First-principles data

Q: What does harmonic transition-state theory on optB88-vdW//rev-vdW-DF2 give for SiHBr(ads) → SiH(ads) + Br(ads) on Si-terminated Mo₅Si₃(110) (remark: the same calculation in rev-vdW-DF2 missed its lab check on barriers)?
A: The log10(kf/s⁻¹) at 200 °C is 6.8, the log10(kf/s⁻¹) at 300 °C is 7.8, the log10(kf/s⁻¹) at 400 °C is 8.5 and the log10 of the backward rate constant in site⁻¹ s⁻¹ at 300 °C and unit coverages is 3.9.

Task: estimate the harmonic transition-state theory on RPBE//rev-vdW-DF2 result for the reaction Sc(MeCp)* + H* → Sc* + MeCpH* on Sc/Si-terminated ScSi(010) (axes c < a < b) (MeCpH: 1-methylcyclopentadiene) (remark: the saddle is only one stage's, and another may be higher; a lower path, on which other bonds change too, may exist; DFT didn't follow the whole path).
Answer: 200 °C forward rate constant per site at unit coverages, log10(k/s⁻¹) -15.7, 300 °C forward rate constant per site at unit coverages, log10(k/s⁻¹) -10.7, 400 °C forward rate constant per site at unit coverages, log10(k/s⁻¹) -7.2 and log10 of the backward rate constant in site⁻¹ s⁻¹ at 300 °C and unit coverages 8.2

Task: estimate the harmonic transition-state theory on r²SCAN+rVV10//rev-vdW-DF2 result for CHCHCH(ads) → C₂H₂(ads) + CH(ads) on NiSi(010) (Ni–Si termination, axis order b < a < c) (remark: the same calculation in rev-vdW-DF2 missed its lab check on barriers; the barrier may be too low, as DFT didn't follow the whole path).
Answer: log10(kf/s⁻¹) at 200 °C 3.1, log10(kf/s⁻¹) at 300 °C 4.8, log10(kf/s⁻¹) at 400 °C 6.1 and log10 of the backward rate constant in site⁻¹ s⁻¹ at 300 °C and unit coverages 2.0

Q: What does harmonic transition-state theory on rev-vdW-DF2 give for the reaction Pt(CH3)2(cod)* + H* → Pt(CH3)(cod)* + CH4* on Pt(111) (cod: 1,5-cyclooctadiene) (remark: this method missed its lab check on barriers)?
A: The 200 °C forward rate constant per site at unit coverages, log10(k/s⁻¹) is 4.4, the 300 °C forward rate constant per site at unit coverages, log10(k/s⁻¹) is 6.0, the 400 °C forward rate constant per site at unit coverages, log10(k/s⁻¹) is 7.1 and the log10 of the backward rate constant in site⁻¹ s⁻¹ at 300 °C and unit coverages is -0.3.

Task: estimate the harmonic transition-state theory on RPBE//rev-vdW-DF2 result for the elementary step CH₃CH(CH₃)OH* → CH₃CH(CH₂)OH* + H* on PF₃-covered Mo(110) with 3.6 preadsorbed PF₃ per nm² (1.12 nm² cell) (remark: may be too fast, as any rise to the separated fragments isn't counted).
Answer: log10(kf/s⁻¹) at 200 °C 3.7, log10(kf/s⁻¹) at 300 °C 5.2 and log10(kf/s⁻¹) at 400 °C 6.2

Task: estimate the harmonic transition-state theory on RPBE//rev-vdW-DF2 result for adsorbed COOH splitting into adsorbed CO and OH on θ-CuAl₂(101) (Al/Cu-terminated) (remark: the saddle is mainly another motion than the bond's breaking).
Answer: log10(kf/s⁻¹) at 200 °C 7.2, log10(kf/s⁻¹) at 300 °C 8.3, log10(kf/s⁻¹) at 400 °C 9.1 and log10 of the backward rate constant in site⁻¹ s⁻¹ at 300 °C and unit coverages 5.3

Q: What does harmonic transition-state theory on RPBE//rev-vdW-DF2 give for the elementary step *RhCl(CO)₂ + *BH₂ → *Rh(CO)₂ + *BH₂Cl on the Rh(100) surface (remark: only an estimate, as no saddle converged; further bonds break past the saddle)?
A: The 200 °C forward rate constant per site at unit coverages, log10(k/s⁻¹) is 1.3, the 300 °C forward rate constant per site at unit coverages, log10(k/s⁻¹) is 3.4, the 400 °C forward rate constant per site at unit coverages, log10(k/s⁻¹) is 4.8 and the log10 of the backward rate constant in site⁻¹ s⁻¹ at 300 °C and unit coverages is 10.0.

Task: estimate the harmonic transition-state theory on r²SCAN+rVV10//rev-vdW-DF2 result for the reaction Ir(MeCp)(cod)* → Ir(MeCp)* + cod* on Ir(111) precovered with 7.4 O per nm² (1.61 nm² cell, cod: 1,5-cyclooctadiene) (remark: the same calculation in rev-vdW-DF2 missed its lab check on clean surfaces' barriers; includes a transfer of charge that depends on the cell, and is probably overstated; DFT didn't follow the whole path; may be too fast, as any rise to the separated fragments isn't counted).
Answer: log10(kf/s⁻¹) at 200 °C -5.8, log10(kf/s⁻¹) at 300 °C -2.4 and log10(kf/s⁻¹) at 400 °C 0.1

Task: estimate the harmonic transition-state theory on rev-vdW-DF2 result for the reaction Ti(CH3)Cl3* → TiCl3* + CH3* on Si-terminated C54-TiSi2(111) precovered with 17.6 Ti per nm² (1.36 nm² cell) (remark: this method missed its lab check on clean surfaces' barriers; the program warned about an electronic state; it may split as it lands; may be too fast, as any rise to the separated fragments isn't counted).
Answer: log10(kf/s⁻¹) at 200 °C 5.6, log10(kf/s⁻¹) at 300 °C 6.9 and log10(kf/s⁻¹) at 400 °C 7.9

Task: estimate the harmonic transition-state theory on rev-vdW-DF2 result for CH₃N(CH₃)CH₂CHNCH* → N(CH₃)₂* + CH₂CHNCH* on Al-terminated NiAl(100) (remark: this method missed its lab check on barriers).
Answer: log10(kf/s⁻¹) at 200 °C 6.1, log10(kf/s⁻¹) at 300 °C 7.5, log10(kf/s⁻¹) at 400 °C 8.5 and log10 of the backward rate constant in site⁻¹ s⁻¹ at 300 °C and unit coverages 0.8

Q: What does harmonic transition-state theory on optB88-vdW//rev-vdW-DF2 give for the surface reaction SiH₂Cl₂_ad → SiHCl₂_ad + H_ad on Si-terminated WSi₂(112) (tetragonal phase) in the presence of 8.0 coadsorbed Cl per nm² (1.24 nm² cell) (remark: the same calculation in rev-vdW-DF2 missed its lab check on clean surfaces' barriers; the surface itself rearranges; the layer rearranges into a lower form than its reference; the layer has a lower arrangement that the search missed; counts from the reactant's rearranged layer; the top may be too high, as its layer is in a higher form than the reactant's; may include a further rebuilding of the surface)?
A: The log10(kf/s⁻¹) at 200 °C is -11.5, the log10(kf/s⁻¹) at 300 °C is -7.4 and the log10(kf/s⁻¹) at 400 °C is -4.5.

Q: What does harmonic transition-state theory on rev-vdW-DF2 give for AlH(CH₃)₂* → Al(CH₃)₂* + H* on Al-terminated Al₃Ta(110) with 17.2 Al/nm² preadsorbed (1.4 nm² cell) (remark: this method missed its lab check on clean surfaces' barriers)?
A: The log10(kf/s⁻¹) at 200 °C is 8.3, the log10(kf/s⁻¹) at 300 °C is 9.0, the log10(kf/s⁻¹) at 400 °C is 9.6, the log10 of the backward rate constant in site⁻¹ s⁻¹ at 300 °C and unit coverages is 9.6 and the log10 of the probability of reaction per surface impingement from the gas at 300 °C is 0.0.

Task: estimate the harmonic transition-state theory on r²SCAN+rVV10//rev-vdW-DF2 result for the reaction CH3C(C)NCCHN* → CH3C(C)NC* + HCN* on Al/Co-terminated CoAl(110) precovered with 3.3 AlCl per nm² (0.91 nm² cell) (remark: the same calculation in rev-vdW-DF2 missed its lab check on clean surfaces' barriers; the barrier may be too high, as the path starts above the reactants' lowest state; the energy of spin polarization is rev-vdW-DF2's; the slab's lower magnetic state isn't used).
Answer: log10(kf/s⁻¹) at 200 °C 0.4, log10(kf/s⁻¹) at 300 °C 2.8, log10(kf/s⁻¹) at 400 °C 4.5 and log10 of the backward rate constant in site⁻¹ s⁻¹ at 300 °C and unit coverages -8.0

Task: estimate the harmonic transition-state theory on RPBE//rev-vdW-DF2 result for the reaction Ni(tmeda)Cl2* + H* → Ni(tmeda)Cl* + HCl* on Al-terminated Ni2Al3(10-11) (tmeda: tetramethylethylenediamine) (remark: the path may rise further; only an estimate, as no saddle converged).
Answer: 200 °C forward rate constant per site at unit coverages, log10(k/s⁻¹) -13.0, 300 °C forward rate constant per site at unit coverages, log10(k/s⁻¹) -8.1, 400 °C forward rate constant per site at unit coverages, log10(k/s⁻¹) -4.7 and log10 of the backward rate constant in site⁻¹ s⁻¹ at 300 °C and unit coverages 2.0

Task: estimate the harmonic transition-state theory on optB88-vdW//rev-vdW-DF2 result for the reaction Ni(CH2CHCH2)2* → Ni(CH2CHCH2)(CH2CCH2)* + H* on Si-terminated NiSi2(111) precovered with 2.6 N(CH3)2 per nm² (1.15 nm² cell) (remark: the same calculation in rev-vdW-DF2 missed its lab check on clean surfaces' barriers; the barrier may be too low, as DFT didn't follow the whole path; may be too fast, as any rise to the separated fragments isn't counted).
Answer: log10(kf/s⁻¹) at 200 °C -1.2, log10(kf/s⁻¹) at 300 °C 1.5, log10(kf/s⁻¹) at 400 °C 3.4 and log₁₀ of the reaction probability per gas-surface collision at 300 °C, without blocking by the layer 0.0

Task: estimate the harmonic transition-state theory on RPBE//rev-vdW-DF2 result for the reaction Hf(NH3)F* → HfF* + NH3* on Hf/N-terminated HfN(100).
Answer: log10(kf/s⁻¹) at 200 °C 3.1, log10(kf/s⁻¹) at 300 °C 4.8, log10(kf/s⁻¹) at 400 °C 6.1 and log10 of the backward rate constant in site⁻¹ s⁻¹ at 300 °C and unit coverages 3.6